Compound; Space group; Theory; Result
hexagonal WTe2 (tungsten telluride); P-6m2; r²SCAN+rVV10 shifted to the HSE06 gap; "long-wavelength index of refraction 3.69; high-frequency relative permittivity 13.6; refractive index n (λ = 589 nm) 4.51; birefringence in the long-wavelength limit 0.792; Δn(589 nm) 1.277; lowest photon energy with direct absorption coefficient α_dir ≥ 1 μm⁻¹ 1.39 eV"
SrIn4Se7; Pmn21; r²SCAN+rVV10 shifted to the HSE06 gap; "long-wavelength index of refraction 2.51; high-frequency relative permittivity 6.31; refractive index n (λ = 589 nm) 2.79; birefringence in the long-wavelength limit 0.158; Δn(589 nm) 0.196; lowest photon energy with direct absorption coefficient α_dir ≥ 1 μm⁻¹ 2.27 eV"
tetragonal SrCa2BN3; P4/mmm; r²SCAN shifted to the HSE06 gap; "long-wavelength index of refraction 2.21; high-frequency relative permittivity 4.90; refractive index n (λ = 589 nm) 2.48; birefringence in the long-wavelength limit 0.432; Δn(589 nm) 0.652; lowest photon energy with direct absorption coefficient α_dir ≥ 1 μm⁻¹ 1.92 eV"
trigonal Tl3Hg2ZnF9 (thallium mercury zinc fluoride); P-3m1; r²SCAN shifted to the HSE06 gap; "long-wavelength index of refraction 1.81; high-frequency relative permittivity 3.27; refractive index n (λ = 589 nm) 1.84; birefringence in the long-wavelength limit 0.001; Δn(589 nm) 0.002; νd 32"
rhombohedral CsRu(SO4)2; R-3; r²SCAN shifted to the HSE06 gap; "long-wavelength index of refraction 1.74; high-frequency relative permittivity 3.03; refractive index n (λ = 589 nm) 1.78; birefringence in the long-wavelength limit 0.029; Δn(589 nm) 0.045; lowest photon energy with direct absorption coefficient α_dir ≥ 1 μm⁻¹ 2.73 eV"
Li3CuS2; Ibam; r²SCAN shifted to the HSE06 gap; "long-wavelength index of refraction 2.11; high-frequency relative permittivity 4.45; refractive index n (λ = 589 nm) 2.20; birefringence in the long-wavelength limit 0.010; Δn(589 nm) 0.027; νd 18"
monoclinic LiCrAmF6 (lithium chromium americium fluoride); P21/c; r²SCAN+U shifted to the HSE06 gap; "long-wavelength index of refraction 3.29; high-frequency relative permittivity 10.8; refractive index n (λ = 589 nm) 1.23; birefringence in the long-wavelength limit 2.149; Δn(589 nm) 0.474; lowest photon energy with direct absorption coefficient α_dir ≥ 1 μm⁻¹ 0.47 eV"
hexagonal K2ReO3 (potassium rhenium oxide); P63/mcm; r²SCAN shifted to the HSE06 gap; "long-wavelength index of refraction 2.01; high-frequency relative permittivity 4.02; refractive index n (λ = 589 nm) 2.12; birefringence in the long-wavelength limit 0.347; Δn(589 nm) 0.532; νd 9.3"
CsLiPtBr6; P312; r²SCAN+rVV10 shifted to the HSE06 gap; "long-wavelength index of refraction 1.99; high-frequency relative permittivity 3.95; refractive index n (λ = 589 nm) 2.14; birefringence in the long-wavelength limit 0.046; Δn(589 nm) 0.086; νd 6.2"
double perovskite Sr2NiTeO6; C2/m; r²SCAN+U shifted to the HSE06 gap; "long-wavelength index of refraction 1.95; high-frequency relative permittivity 3.79; refractive index n (λ = 589 nm) 1.99; birefringence in the long-wavelength limit 0.015; Δn(589 nm) 0.016; νd 33"
BaY2Ge3O10; P21/m; r²SCAN shifted to the HSE06 gap; "long-wavelength index of refraction 1.77; high-frequency relative permittivity 3.13; refractive index n (λ = 589 nm) 1.79; birefringence in the long-wavelength limit 0.022; Δn(589 nm) 0.023; νd 51"
monoclinic C10H14; P21/c; r²SCAN+rVV10 shifted to the HSE06 gap; "long-wavelength index of refraction 1.69; high-frequency relative permittivity 2.87; refractive index n (λ = 589 nm) 1.73; birefringence in the long-wavelength limit 0.216; Δn(589 nm) 0.243; νd 29"
Sr(OH)Cl·2H2O; P4/nmm; r²SCAN+rVV10 shifted to the HSE06 gap; "long-wavelength index of refraction 1.62; high-frequency relative permittivity 2.64; refractive index n (λ = 589 nm) 1.64; birefringence in the long-wavelength limit 0.007; Δn(589 nm) 0.009; νd 63"
monoclinic RbHgMnBr5 (rubidium mercury manganese bromide); C2/c; r²SCAN+U+rVV10 shifted to the HSE06 gap; "long-wavelength index of refraction 1.94; high-frequency relative permittivity 3.76; refractive index n (λ = 589 nm) 2.05; birefringence in the long-wavelength limit 0.117; Δn(589 nm) 0.145; lowest photon energy with direct absorption coefficient α_dir ≥ 1 μm⁻¹ 2.73 eV"
triclinic C15H10BF2N3O2; P-1; r²SCAN+rVV10 shifted to the HSE06 gap; "long-wavelength index of refraction 2.01; high-frequency relative permittivity 4.04; refractive index n (λ = 589 nm) 2.63; birefringence in the long-wavelength limit 0.660; Δn(589 nm) 1.909; lowest photon energy with direct absorption coefficient α_dir ≥ 1 μm⁻¹ 2.15 eV"
monoclinic C10H16Ga2; P21/c; r²SCAN+rVV10 shifted to the HSE06 gap; "long-wavelength index of refraction 1.79; high-frequency relative permittivity 3.19; refractive index n (λ = 589 nm) 1.83; birefringence in the long-wavelength limit 0.133; Δn(589 nm) 0.151; νd 26"
rhombohedral PbUSn2S6 (lead uranium tin sulfide); R3; r²SCAN shifted to the HSE06 gap + spin-orbit coupling; "long-wavelength index of refraction 3.35; high-frequency relative permittivity 11.2; refractive index n (λ = 589 nm) 3.39; birefringence in the long-wavelength limit 0.331; Δn(589 nm) 0.100; lowest photon energy with direct absorption coefficient α_dir ≥ 1 μm⁻¹ 1.36 eV"
NaEuCr2O8; I-4; r²SCAN shifted to the HSE06 gap; "long-wavelength index of refraction 2.19; high-frequency relative permittivity 4.80; refractive index n (λ = 589 nm) 2.36; birefringence in the long-wavelength limit 0.079; Δn(589 nm) 0.136; lowest photon energy with direct absorption coefficient α_dir ≥ 1 μm⁻¹ 2.58 eV"
monoclinic TiCl4 (titanium chloride); P21/c; r²SCAN+rVV10 shifted to the HSE06 gap; "long-wavelength index of refraction 1.85; high-frequency relative permittivity 3.42; refractive index n (λ = 589 nm) 1.91; birefringence in the long-wavelength limit 0.002; Δn(589 nm) 0.002; νd 20"
triclinic C18H18Br2N2O2; P-1; r²SCAN+rVV10 shifted to the HSE06 gap; "long-wavelength index of refraction 1.78; high-frequency relative permittivity 3.18; refractive index n (λ = 589 nm) 1.83; birefringence in the long-wavelength limit 0.402; Δn(589 nm) 0.458; νd 23"
triclinic FeTeCl7; P1; r²SCAN+U+rVV10 shifted to the HSE06 gap; "long-wavelength index of refraction 1.97; high-frequency relative permittivity 3.89; refractive index n (λ = 589 nm) 2.07; birefringence in the long-wavelength limit 0.043; Δn(589 nm) 0.053; νd 13"
rhombohedral RbLi2BiCl6 (rubidium lithium bismuth chloride); R-3; r²SCAN+rVV10 shifted to the HSE06 gap; "long-wavelength index of refraction 1.76; high-frequency relative permittivity 3.11; refractive index n (λ = 589 nm) 1.81; birefringence in the long-wavelength limit 0.041; Δn(589 nm) 0.046; νd 24"
tetragonal TlAcF4 (thallium actinium fluoride); I41/amd; r²SCAN shifted to the HSE06 gap; "long-wavelength index of refraction 1.67; high-frequency relative permittivity 2.79; refractive index n (λ = 589 nm) 1.69; birefringence in the long-wavelength limit 0.001; Δn(589 nm) 0.003; νd 43"
K2U3TaO12; C2/m; r²SCAN+U shifted to the HSE06 gap; "long-wavelength index of refraction 1.93; high-frequency relative permittivity 3.74; refractive index n (λ = 589 nm) 1.99; birefringence in the long-wavelength limit 0.017; Δn(589 nm) 0.016; νd 21"